{"compound": "rhombohedral Mo3Ru4Zn", "space_group": "R-3m", "method": "PET-OMat-S (machine-learned potential)", "lowest optical-branch frequency at the BZ center (negative for an imaginary mode) [1/cm]": 54.40}